| crystal | symmetry | functional | energy of mixing from La2Se3 and Y2Se3 in the Fddd structure [meV/atom] |
|---|---|---|---|
| LaYSe3 | Fdd2 | SOGGA11 | 19.25 |